Task: estimate the PBEsol on HSE06 bands with spin–orbit coupling result for tetragonal Al2PSb (P-4m2) (under uniaxial strain of +1.5% in the [001] direction).
Answer: hole mobility at 300 K (across the stress, on average) 775.8 cm²/(V s)